Q: What does r²SCAN give for Cl substituting for Cu at the coincidence interface of Al-terminated θ-CuAl<sub>2</sub>(001) with N-terminated WC-type TaN(0001) (substituting for Cu 2.1 Å from the interface plane, one solute atom per 1.08 nm², matched at 3:15 surface cells, rotated by 15°, TaN strained by 0.1% and -3.7%) (remark: not checked against measurements; an idealized interface, with no sites tried inside the TaN)?
A: The segregation energy from its most stable form, off the lattice sites beside an empty Cu site, in bulk CuAl2 (negative if bound) is -1.71 eV.